Simulation summary

crystal  space group  system  method  volume [Å³/atom]
Ir7Ni3  C2/m  +0.75% biaxial strain in the (001) plane  SevenNet-0 (machine-learned potential)  14